First-principles data

A Ga atom (bonded to 4 O; 3.21 Å from the defect) at interstitial H (charge +1; as a hydroxyl; nearest metals Zn at 2.3 Å, Zn at 2.3 Å, Zn at 2.5 Å, In at 2.6 Å and Ga at 2.9 Å) in amorphous InGaZnO<sub>4</sub> (a-InGaZnO<sub>4</sub>) was studied in HSE06 on r2SCAN geometries (remark: such values missed their lab check; a learned potential made the glass), where its C_Q(⁷¹Ga) equals 18.2 MHz.

A Ga atom (bonded to 4 O at 1.81 to 1.93 Å) (the higher in coupling of 2 such) in amorphous Ga<sub>2</sub>O<sub>3</sub> (a-Ga<sub>2</sub>O<sub>3</sub>) (quenched, defect-free, sample ID 2) was studied in LAK on r2SCAN geometries (remark: such values missed their lab check; a learned potential made the glass), where its C_Q(⁷¹Ga) equals 22.4 MHz.